Simulation summary

* a-SiO2 (4.1 OH/nm²), reaction [C2H2N3]* + Hf(NMe2)4 → NMe2* + [C2H2N3]Hf(NMe2)3 (Hf(NMe2)4 = tetrakis(dimethylamido)hafnium) at a full inhibitor layer of 1,2,4-triazole (bound by triazole + OH* → C2H2N3* + H2O; 3.4 per nm²), less one molecule per cell,, 10 Pa gas pressure, 1.45 nm² cell: transition-state theory on HSE06-D3(BJ)//r2SCAN+rVV10 (remark: not checked against measurements; one patch of a glass that a learned potential made; the slab has a lower form; with estimated vibrations) lg(k/s⁻¹) for the reaction starting from the adsorbed state, 250 °C 9.1
* bare Ru(0001), reaction HfCp(NMe2)3 → Hf(C5H5)(NMe2)2* + NMe2* (HfCp(NMe2)3 = (cyclopentadienyl)tris(dimethylamido)hafnium) at a full inhibitor layer of diethyl sulfide (bound by Et2S → C2H5S* + C2H5*; 2.5 per nm²), 1.57 nm² cell, gas at 10 Pa: transition-state theory on optB88-vdW//r2SCAN+rVV10 (remark: not checked against measurements; from a constrained structure, not a true saddle; the inhibitors move aside, over an unknown barrier; with estimated vibrations) lg(k/s⁻¹) for the reaction starting from the adsorbed state, 250 °C -12.4
* clean Cu(111), reaction Hf(NMe2)4 → C8H23HfN4* + H* (by C-H scission; Hf(NMe2)4 = tetrakis(dimethylamido)hafnium) at a full inhibitor layer of butylamine (bound by BuNH2 → C4H10N* + ½ H2; 6.1 per nm²), less one molecule per cell,, 10 Pa gas pressure, 1.48 nm² cell: transition-state theory on optB88-vdW//r2SCAN+rVV10 (remark: not checked against measurements; with estimated vibrations) lg(k/s⁻¹) for the reaction starting from the adsorbed state, 250 °C -15.7
* a-HfO2 (6.7 OH/nm²), reaction O-[C5H13O2Si]* + Hf(MeCp)2Me(OMe) → O-Hf(MeCp)2(OMe)* + [C5H13O2Si]Me* (Hf(MeCp)2Me(OMe) = methoxo(methyl)bis(methylcyclopentadienyl)hafnium) at a full inhibitor layer of trimethoxy(propyl)silane (bound by Si(nPr)(OMe)3 + H* → SiC5H13O2* + CH4O; 2.5 per nm²), less one molecule per cell,, 10 Pa gas pressure, 1.19 nm² cell: transition-state theory on ωB97M-V//r2SCAN+rVV10 (remark: not checked against measurements; a spectator ligand has slipped on or left its metal; an unconfirmed saddle; one patch of a glass that a learned potential made; with estimated vibrations) lg(k/s⁻¹) for the reaction starting from the adsorbed state, 250 °C -9.4
* amorphous Si3N4 film surface with NH2 and NH site densities of 4.3 and 4.3 nm⁻², respectively, reaction [C2H3O2]* + Hf(OtBu)4 → OtBu* + [C2H3O2]Hf(OtBu)3 (Hf(OtBu)4 = tetrakis(tert-butoxo)hafnium) at a full inhibitor layer of acetic acid (bound by AcOH + NH2* → C2H3O2* + NH3; 4.3 per nm²), 10 Pa gas pressure, 1.16 nm² cell: transition-state theory on rev-vdW-DF2//r2SCAN+rVV10 (remark: not checked against measurements; a higher saddle may lie on the way; crowded by its periodic images; from a constrained structure, not a true saddle; its edge-sharing tetrahedra may be unusually reactive; one patch of a glass that a learned potential made; the slab has a lower form; with estimated vibrations) lg(k/s⁻¹) for the reaction starting from the adsorbed state, 250 °C -16.3
* a-Al2O3 (7.2 OH/nm²), reaction [C5H7O2]* + MoCp2H2 → H* + [C5H7O2]MoH(C5H5)2 (MoCp2H2 = bis(cyclopentadienyl)dihydridomolybdenum) at a full inhibitor layer of acetylacetone (enol) (bound by Hacac + OH* → C5H7O2* + H2O; 3.6 per nm²), 10 Pa gas pressure, 1.11 nm² cell: transition-state theory on HSE06-D3(BJ)//r2SCAN+rVV10 (remark: not checked against measurements; from a constrained structure, not a true saddle; one patch of a glass that a learned potential made; the slab has a lower form; with estimated vibrations) lg(k/s⁻¹) for the reaction starting from the adsorbed state, 250 °C -73.8
* Si(100)-(2×1), with one Cl on each dimer atom, reaction SiH4 → SiH3* + H* (opening one of the surface's Si-Si bonds), 1.18 nm² cell, gas at 10 Pa: transition-state theory on optB88-vdW//r2SCAN+rVV10 (remark: r2SCAN+rVV10 missed its lab check on sticking probabilities; with estimated vibrations) lg(k/s⁻¹) for the reaction starting from the adsorbed state, 250 °C -11.4
* clean W(110), reaction [S]* + Zr(NMe2)4 → NMe2* + [S]Zr(NMe2)3* (Zr(NMe2)4 = tetrakis(dimethylamido)zirconium) at a full inhibitor layer of butanethiol (bound by BuSH → C4H9* + S* + ½ H2; 2.7 per nm²), 10 Pa gas pressure, 1.48 nm² cell: transition-state theory on optB88-vdW//r2SCAN+rVV10 (remark: not checked against measurements; from a constrained structure, not a true saddle; with estimated vibrations) lg(k/s⁻¹) for the reaction starting from the adsorbed state, 250 °C 0.7
* clean TiN (100) facet, reaction MoF6 → MoF6* (between the inhibitors) at a full inhibitor layer of aniline (bound by aniline → C6H6N* + ½ H2; 4.5 per nm²), 10 Pa gas pressure, 1.78 nm² cell: transition-state theory on optB88-vdW//r2SCAN+rVV10 (remark: not checked against measurements; from a constrained structure, not a true saddle; the adsorbed precursor is ionized, so this holds only at about one per cell; the top may be a constrained point on the way into the layer; with estimated vibrations) lg(k/s⁻¹) for the reaction starting from the adsorbed state, 400 °C 0.5
* clean Mo(110), reaction MoCp2H2 → MoH(C5H5)2* + H* (MoCp2H2 = bis(cyclopentadienyl)dihydridomolybdenum) at a full inhibitor layer of aniline (bound by aniline → C6H6N* + ½ H2; 2.6 per nm²), 10 Pa gas pressure, 1.54 nm² cell: transition-state theory on optB88-vdW//r2SCAN+rVV10 (remark: not checked against measurements; a spectator ligand has slipped on or left its metal; from a constrained structure, not a true saddle; the inhibitors move aside, over an unknown barrier; with estimated vibrations) lg(k/s⁻¹) for the reaction starting from the adsorbed state, 250 °C -17.8